| formula | symmetry | functional | formation energy per atom [eV atom⁻¹] |
|---|---|---|---|
| Ba4SiB9N9F12 | P3 | r2SCAN meta-GGA | -2.58 |
| PrPdCdZn<sub>3</sub> | R3m | r2SCAN meta-GGA | -0.42 |
| Rb<sub>2</sub>KZrOF<sub>5</sub> | I4mm | r2SCAN meta-GGA | -3.35 |
| Ti<sub>2</sub>Ni<sub>3</sub>Pt<sub>3</sub> | P6<sub>3</sub>/mmc | r2SCAN meta-GGA | -0.69 |